Computed values

Q: What does HSE03 give for Rb2NaCe3S6 in C2/m?
A: The largest local spin magnetic moment μ_spin is 0.985 μB and the E_mix (ref. RbCeS₂ and NaCeS₂, both R3̄m) is 25.35 meV/atom.

Q: What does vdW-DF-C09 give for LiSr2CuSb2 in P-6m2 (remark: doubtful: it includes the strain energy of another functional's geometry)?
A: The heat of formation is -0.85 eV/atom.

Task: estimate the GFN1-xTB (tight binding) result for Ti₃S₃Se₂Te in P3m1 (remark: doubtful: it relaxed to a cell whose proportions differ from the given one's by over 8%; without LO-TO splitting).
Answer: highest-frequency Γ mode without LO–TO splitting 360 1/cm

Q: What does PBEsol give for Nb₄GeSiN₂ in P6̄m2?
A: The volume is 13.6 Å³/atom.

Task: estimate the HSE06 result for Cs₂SrPb₂Se₄ in C2/m (-1% biaxial strain in the (001) plane).
Answer: computed E_g (direct) 1.715 eV, strain energy 0.937 meV/atom and mean in-plane stress σ_∥ (positive = tensile) -0.408 GPa

Task: estimate the mBJ result for GaAl2BN4 in I-42m.
Answer: harmonic average of the effective mass of holes over crystal directions 0.682 m_0

Task: estimate the HSE06 result for HfMnIrRh in F4̄3m.
Answer: heat of formation -0.97 eV/atom

Q: What does WC give for TaRu₂ in P6₃/mmc?
A: The mean density of states in a window of roughly ±0.2 eV centred on E_F is 0.947 states/eV per atom.

Task: estimate the PET-OMat-S (machine-learned potential) result for Ca2AuN in R-3m.
Answer: bulk elastic modulus 55 GPa

Q: What does PBEsol+SOC give for Ca₂CoO₃ in P3̄m1?
A: The net magnetic moment μ is 0.50 μ_B/atom.

Q: What does r²SCAN+rVV10 give for hexagonal GeSb₄Te₇ (+1.6% uniaxial strain along [1-100])?
A: The strain energy is 1.550 meV/atom and the σ_uniaxial (tensile > 0) is 0.986 GPa.

Q: What does LDA give for MgNbNi₂ in P4/mmm?
A: The VRH shear modulus G is 64.83 GPa, the E_VRH is 169.6 GPa, the stiffness matrix element C11 is 214.8 GPa, the stiffness matrix element C12 is 103.9 GPa, the stiffness matrix element C13 is 123.5 GPa and the stiffness matrix element C33 is 193.2 GPa.